Formula & Case & Functional & Remark & Mean phonon-defect scattering rate (1 THz) [ns⁻¹] & Mean phonon-defect scattering rate (1.5 THz) [ns⁻¹] & Mean phonon-defect scattering rate (2 THz) [ns⁻¹] & Mean phonon-defect scattering rate (3 THz) [ns⁻¹] & Mean phonon-defect scattering rate (4 THz) [ns⁻¹] & Mean phonon-defect scattering rate (6 THz) [ns⁻¹] \\
\hline
gallium nitride (GaN) & aluminum at an interstitial site (Al$_{i}$), 1×10²⁰ cm⁻³ of defects in the +3 charge state, neglecting phonon-carrier scattering & HSE06 (partly with r2SCAN force constants) + T-matrix and Boltzmann transport & the same calculation in r2SCAN missed its lab check on dopants that give free carriers; the defect's scattering is probably a little low & 0.30 & 1.9 & 8.4 & 130 & 140 & 140 \\